DFT results

With r2SCAN+rVV10, we obtain for Pb₂GeO₄ (lead orthogermanate) (P4₂/mbc) an atomic volume of 15 Å³ per atom.

With r2SCAN, we obtain for an isolated Fe solute atom in rocksalt lanthanum monosulfide (Fm-3m) a ΔH_sol(Fe) of 1.40 eV, a Fe solution enthalpy at saturation of 1.40 eV and a volume change per Fe solute atom of 6.7 Å3.

Calculations on the (103) facet of SrAg₂In₅ (Immm) with r2SCAN yield a DFT-r2SCAN OH adsorption energy of -0.65 eV.

With r2SCAN, we obtain for a dilute Mo solute in TaNb8 (I4/mmm) a ΔH_sol(Mo) of -0.26 eV, a Mo solution enthalpy at saturation of 0.20 eV and a volume change per Mo solute atom of -2.8 Å3.